Q: What does the study of a defect (r²SCAN, against HSE06's band edges) give for interstitial Se in MgZrO3 in R3c?
A: The ΔHf of the defect at EF = E_VBM + Eg/2 in its most favorable growth limit is 5.61 eV and the interstitial formation energy at mid-gap (elemental reference) is 5.61 eV.

Q: What does the study of a defect (r²SCAN, against HSE06's band edges) give for Sc-site Cr in scandium(III) sulfide in Fddd?
A: The ΔHf of the defect at EF = E_VBM + Eg/2 in its most favorable growth limit is 0.21 eV.

Task: estimate the the study of a defect (r²SCAN, against HSE06's band edges) result for Se-site Sb in Cu2ZnSiTe2Se2 in C2.
Answer: ΔHf of the defect at EF = E_VBM + Eg/2 in its most favorable growth limit 1.15 eV

Q: What does the study of a defect (r²SCAN+rVV10, against HSE06's band edges) give for Ti on As's site in As16S17 in P1?
A: The ΔHf of the defect at EF = E_VBM + Eg/2 in its most favorable growth limit is 1.62 eV.

Task: estimate the the study of a defect (r²SCAN+rVV10, against HSE06's band edges) result for Zr on Nb's site in NbS2ICl in P-1.
Answer: ΔHf of the defect at EF = E_VBM + Eg/2 in its most favorable growth limit 0.46 eV

Q: What does the study of a defect (r²SCAN+rVV10, against HSE06's band edges) give for P-site C in zinc-blende indium phosphide in F-43m?
A: The ΔHf of the defect at EF = E_VBM + Eg/2 in its most favorable growth limit is 2.41 eV.

Task: estimate the the study of a defect (r²SCAN, against HSE06's band edges) result for an interstitial H atom in ordered In1.5Ga0.5O3 in R-3.
Answer: ΔHf of the defect at EF = E_VBM + Eg/2 in its most favorable growth limit -0.22 eV

Task: estimate the the study of a defect (r²SCAN, against HSE06's band edges, with one trapped carrier's self-interaction removed) result for Y-site Mg in strontium yttrium oxide in Pnma.
Answer: ΔHf of the defect at EF = E_VBM + Eg/2 in its most favorable growth limit 0.33 eV

Task: estimate the the study of a defect (r²SCAN, against HSE06's band edges) result for an interstitial F atom in AgCuHgSnTe4 in I-4.
Answer: ΔHf of the defect at EF = E_VBM + Eg/2 in its most favorable growth limit 1.04 eV and interstitial formation energy at mid-gap (elemental reference) -2.24 eV

Task: estimate the the study of a defect (r²SCAN, against HSE06's band edges) result for an interstitial Ga atom in Ag2(ClO4)(SCN) in C2/c.
Answer: ΔHf of the defect at EF = E_VBM + Eg/2 in its most favorable growth limit 5.20 eV and interstitial formation energy at mid-gap (elemental reference) 1.31 eV

Task: estimate the the study of a defect (r²SCAN, against HSE06's band edges, with one trapped carrier's self-interaction removed) result for interstitial Mg in ZrO2 in Pca21.
Answer: ΔHf of the defect at EF = E_VBM + Eg/2 in its most favorable growth limit 0.66 eV and interstitial formation energy at mid-gap (elemental reference) 0.07 eV

Q: What does the study of a defect (r²SCAN, against HSE06's band edges) give for an interstitial F atom in ordered Sn0.75Ge0.25O2 in Immm?
A: The ΔHf of the defect at EF = E_VBM + Eg/2 in its most favorable growth limit is 2.93 eV and the interstitial formation energy at mid-gap (elemental reference) is 0.50 eV.

Q: What does the study of a defect (r²SCAN, against HSE06's band edges) give for an interstitial H atom in pseudowollastonite-type strontium metasilicate?
A: The ΔHf of the defect at EF = E_VBM + Eg/2 in its most favorable growth limit is 1.12 eV.

Task: estimate the the study of a defect (r²SCAN, against HSE06's band edges) result for Si-site Zn in 4H-silicon carbide in P63mc.
Answer: ΔHf of the defect at EF = E_VBM + Eg/2 in its most favorable growth limit 3.37 eV and formation energy of the defect on its preferred site (Fermi level at midgap, most favourable chemical potentials) 3.37 eV

Q: What does the study of a defect (r²SCAN+rVV10, against HSE06's band edges) give for interstitial Na in In3AlAs4 in P-43m?
A: The ΔHf of the defect at EF = E_VBM + Eg/2 in its most favorable growth limit is 0.35 eV and the interstitial formation energy at mid-gap (elemental reference) is -0.35 eV.

Q: What does the study of a defect (r²SCAN+rVV10, against HSE06's band edges) give for an interstitial Li atom in arsenic monosulfide in Pbcn?
A: The ΔHf of the defect at EF = E_VBM + Eg/2 in its most favorable growth limit is 1.06 eV and the interstitial formation energy at mid-gap (elemental reference) is -1.20 eV.

Task: estimate the the study of a defect (r²SCAN, against HSE06's band edges, with one trapped carrier's self-interaction removed) result for an interstitial Mg atom in Al2SnO4 in Ama2.
Answer: ΔHf of the defect at EF = E_VBM + Eg/2 in its most favorable growth limit 2.27 eV and interstitial formation energy at mid-gap (elemental reference) -1.17 eV

Task: estimate the the study of a defect (r²SCAN, against HSE06's band edges) result for interstitial C in Cd4SeS3 in Pmn21.
Answer: ΔHf of the defect at EF = E_VBM + Eg/2 in its most favorable growth limit 4.56 eV and interstitial formation energy at mid-gap (elemental reference) 4.56 eV

Q: What does the study of a defect (r²SCAN+rVV10, against HSE06's band edges) give for an interstitial P atom in anti-K2NiF4-type Ca4Bi2O?
A: The ΔHf of the defect at EF = E_VBM + Eg/2 in its most favorable growth limit is 1.70 eV and the interstitial formation energy at mid-gap (elemental reference) is 1.03 eV.

Q: What does the study of a defect (r²SCAN, against HSE06's band edges, with one trapped carrier's self-interaction removed) give for an interstitial K atom in ordered MgGe0.5Si0.5N2 in Pmn21?
A: The ΔHf of the defect at EF = E_VBM + Eg/2 in its most favorable growth limit is 7.35 eV.

Task: estimate the the study of a defect (r²SCAN, against HSE06's band edges) result for Te-site Ga in TeSeO4 in Ima2.
Answer: ΔHf of the defect at EF = E_VBM + Eg/2 in its most favorable growth limit 0.57 eV

Task: estimate the the study of a defect (r²SCAN+rVV10, against HSE06's band edges) result for an interstitial Al atom in CdIn4As4Se in R3m.
Answer: ΔHf of the defect at EF = E_VBM + Eg/2 in its most favorable growth limit 1.28 eV and interstitial formation energy at mid-gap (elemental reference) 0.78 eV

Task: estimate the the study of a defect (r²SCAN, against HSE06's band edges) result for Al-site Co in ordered Ga0.125Al0.875N in Cm.
Answer: ΔHf of the defect at EF = E_VBM + Eg/2 in its most favorable growth limit 2.49 eV

Q: What does the study of a defect (r²SCAN, against HSE06's band edges) give for an interstitial N atom in Ca3Mg2Cu2P4 in P-3m1?
A: The ΔHf of the defect at EF = E_VBM + Eg/2 in its most favorable growth limit is 1.91 eV and the interstitial formation energy at mid-gap (elemental reference) is 0.71 eV.

Task: estimate the the study of a defect (r²SCAN, against HSE06's band edges) result for an interstitial Ag atom in ordered Hf0.5Ti0.5O2 in P-1.
Answer: ΔHf of the defect at EF = E_VBM + Eg/2 in its most favorable growth limit 4.05 eV and interstitial formation energy at mid-gap (elemental reference) 4.05 eV

Task: estimate the the study of a defect (r²SCAN, against HSE06's band edges) result for Al-site Cr in BaAlBO4 in Cm.
Answer: ΔHf of the defect at EF = E_VBM + Eg/2 in its most favorable growth limit 1.78 eV

Q: What does the study of a defect (r²SCAN, against HSE06's band edges) give for Al-site Hg in ordered Sc0.25Al0.75N in Cm?
A: The ΔHf of the defect at EF = E_VBM + Eg/2 in its most favorable growth limit is 3.38 eV.

Task: estimate the the study of a defect (r²SCAN, against HSE06's band edges) result for interstitial Li in wurtzite GaN in P63mc.
Answer: ΔHf of the defect at EF = E_VBM + Eg/2 in its most favorable growth limit 0.82 eV and interstitial formation energy at mid-gap (elemental reference) 0.28 eV

Q: What does the study of a defect (r²SCAN, against HSE06's band edges) give for an interstitial N atom in ordered CuAlTe0.5S1.5 in C2?
A: The ΔHf of the defect at EF = E_VBM + Eg/2 in its most favorable growth limit is 3.28 eV and the interstitial formation energy at mid-gap (elemental reference) is 1.53 eV.

Task: estimate the the study of a defect (r²SCAN+rVV10, against HSE06's band edges) result for an interstitial K atom in wurtzite indium arsenide.
Answer: ΔHf of the defect at EF = E_VBM + Eg/2 in its most favorable growth limit 0.97 eV and interstitial formation energy at mid-gap (elemental reference) -0.03 eV

Task: estimate the the study of a defect (r²SCAN+rVV10, against HSE06's band edges) result for S-site Sn in bismuth disulfide in C2/m.
Answer: ΔHf of the defect at EF = E_VBM + Eg/2 in its most favorable growth limit 2.66 eV

Q: What does the study of a defect (r²SCAN, against HSE06's band edges) give for S-site Ge in MgBe2S3 in Cc?
A: The ΔHf of the defect at EF = E_VBM + Eg/2 in its most favorable growth limit is 2.71 eV.